First-principles data

compound; space group; case; method; mean distance to the nearest neighbour [Å]; distance between the film's outermost nuclei [Å]; shortest distance between two atoms [Å]
In3AlGaN2As3; Cm; (010) surface, 5.8 Å film; GGA-PBE; 2.169; 4.928; 1.808